DFT results

DFT (PBE) predicts that ordered In₀.₆Ga₀.₄Te₀.₆Se₀.₄ [C2/m] has an a-axis lattice constant of 13.45 Å, a unit-cell edge length b of 5.985 Å, a c lattice constant of 9.502 Å, a density of 6.254 g/cm^3, an avg. NN distance r_NN of 2.916 Å and a lattice angle β of the conventional cell of 134.6 deg.

DFT (PBEsol) gives the (110) face of Ti₂ZrCN₂ [I4/mmm] (4.4 Å thick layer) an electronic DOS in a window of about ±0.2 eV centered on the Fermi energy of 0.494 states/eV per atom.

HSE06@PBE predicts that the (100) face of beta-Ga₂O₃ (6.0 Å thick layer) has a calculated lowest direct bandgap of 3.967 eV. Experiment gives bulk Ga2O3 (β, C2/m) a smallest direct gap of 4.9 eV (ARPES).

WC gives the P(Ga)× defect (site 3 of 6) in Ga₃PAs₂ [P3m1] (36-site supercell) a total spin magnetic moment of the cell of 0.000 Bohr magnetons and a maximum atom-resolved spin moment of 0.000 Bohr magnetons.

DFT (PBE) predicts that the Cu(Cd) defect (3-fold site) in Cd₂AsCl [P3m1] ((0001) biaxial strain ε_∥ = -1.2% (ordered-cell indexing), 5.56% Cu) has a calculated HOMO-LUMO gap of 0.000 eV.

DFT (PBE) predicts that Na₂PNbS₆ [R3] has a reciprocal of the direction-averaged inverse hole effective mass of 1.660 m_0.

AM05 predicts that ordered Al₀.₁₂₅Ga₀.₈₇₅As₀.₅Sb₀.₅ [Pm] has a formation energy from the elements of -0.22 eV per atom.

DFT (PBEsol) gives TiSiO₄ [I4̄m2] a mean atomic volume of 10.1 Å³ per atom.

DFT (PBEsol) gives LiCa [P4/mmm] (remark: doubtful: the cell and its end members may not have kept one structure) a mixing enthalpy (reference states: Ca and Li, both in space group Fm3̄m) of 11.61 meV atom⁻¹.

DFT (LDA) predicts that an isolated sheet of ordered Zr₀.₅Ti₀.₅Se₂ [P2/m] (layer number N = 1) (remark: doubtful) has an electronic DOS in a window of about ±0.2 eV centered on the Fermi energy of 0.171 states/eV per atom.

DFT (PBE) predicts that the (112̄0) face of ordered Sc₀.₅Ga₀.₅N [R3̄m] (4.6 Å thick layer) (remark: doubtful: it includes the strain energy of another functional's geometry) has an E_surf of 2.25 J/m2.

DFT (PBEsol) gives the (10-10) surface of hexagonal-diamond Ge [P63/mmc] (6.9 Å film, hydrogen-capped) a conduction band minimum below the vacuum level of 3.56 eV.